First-principles data

Q: What does PBEsol give for BaLaSi4 in P6/mmm?
A: The lattice constant a is 4.121 Å, the c lattice constant is 9.267 Å, the density ρ is 4.734 g/cc, the nearest-neighbor distance averaged over all atoms is 2.694 Å and the mean nearest-neighbour (NN) distance of silicon for a coordination number of 3 is 2.379 Å.

Q: What does r2SCAN give for HfTiSiGe in Pm?
A: The lattice constant a is 5.171 Å, the lattice constant b is 3.746 Å, the c lattice constant is 6.784 Å, the density ρ is 8.266 g/cc, the nearest-neighbor distance averaged over all atoms is 2.569 Å and the β (conventional cell) is 90.26 degrees.

Task: estimate the PBE+D3(BJ) result for a sheet of InGaSe2 (two layers, turned 180°, Se over Ga).
Answer: lattice constant a 3.898 Å, nearest-neighbor distance averaged over all atoms 2.574 Å, separation of the outermost nuclei along the surface normal 13.32 Å and spacing d between monolayer centers in the bilayer 8.201 Å

Task: estimate the PBE+D3(BJ) result for a sheet of SnSeTe.
Answer: lattice constant a 3.935 Å, nearest-neighbor distance averaged over all atoms 2.818 Å and separation of the outermost nuclei along the surface normal 3.427 Å

Q: What does r2SCAN give for LiBiTi2O6 in R3?
A: The lattice constant a is 5.383 Å, the c lattice constant is 13.68 Å, the density ρ is 5.913 g/cc, the nearest-neighbor distance averaged over all atoms is 1.931 Å and the mean nearest-neighbour (NN) distance of titanium for a coordination number of 3 is 1.858 Å.

Task: estimate the PBE+D3(BJ) result for an atomically thin sheet of Sb2SeTe2 (parallel-stacked bilayer, Te on top of Se).
Answer: lattice constant a 4.156 Å, nearest-neighbor distance averaged over all atoms 2.947 Å, separation of the outermost nuclei along the surface normal 18.14 Å and spacing d between monolayer centers in the bilayer 10.85 Å

Q: What does PBEsol give for TiW2 in Fmmm?
A: The lattice constant a is 3.138 Å, the lattice constant b is 4.489 Å, the c lattice constant is 13.34 Å, the density ρ is 14.69 g/cc, the nearest-neighbor distance averaged over all atoms is 2.711 Å and the mean nearest-neighbour (NN) distance of titanium for a coordination number of 8 is 2.735 Å.

Q: What does PBE give for ordered In0.5Ga0.25Al0.25As in Pm?
A: The lattice constant a is 6.940 Å, the lattice constant b is 4.210 Å, the c lattice constant is 7.276 Å, the density ρ is 4.890 g/cc, the nearest-neighbor distance averaged over all atoms is 2.536 Å and the β (conventional cell) is 90.01 degrees.

Task: estimate the PBE+D3(BJ) result for a sheet of ScGaS3 (two layers, parallel, S over Ga).
Answer: lattice constant a 3.691 Å, nearest-neighbor distance averaged over all atoms 2.340 Å, separation of the outermost nuclei along the surface normal 15.06 Å and spacing d between monolayer centers in the bilayer 9.023 Å

Q: What does PBE+D3(BJ) give for an atomically thin sheet of indium monotelluride (bilayer, one layer rotated by 180°, Te at the hollow site)?
A: The lattice constant a is 4.305 Å, the nearest-neighbor distance averaged over all atoms is 2.816 Å, the separation of the outermost nuclei along the surface normal is 14.18 Å and the spacing d between monolayer centers in the bilayer is 8.594 Å.

Task: estimate the r2SCAN result for ordered CdS0.5Se0.5 in P63mc.
Answer: lattice constant a 4.251 Å, c lattice constant 13.88 Å, density ρ 5.136 g/cc, nearest-neighbor distance averaged over all atoms 2.576 Å and mean nearest-neighbour (NN) distance of sulfur for a coordination number of 4 2.567 Å

Task: estimate the PBE+D3(BJ) result for a sheet of NbS2 (two layers, parallel, S over S).
Answer: lattice constant a 3.306 Å, nearest-neighbor distance averaged over all atoms 2.467 Å, separation of the outermost nuclei along the surface normal 9.492 Å and spacing d between monolayer centers in the bilayer 6.354 Å